Calculated properties

crystal  case  functional  remark  Δ(E_VBM − EF) on switching on spin-orbit coupling for the pristine host in the rigid-band approximation (RBA) at the same p-type carrier density [eV]
2H-WSe₂:Nb (P63/mmc, [Nb] = 5.0×10²⁰ cm⁻³, 3.12% of W sites)  periodically doped layered bulk, dopants neutral, r2SCAN+rVV10 cell kept as before doping  r²SCAN on r²SCAN+rVV10 geometries  not checked against measurements  -0.053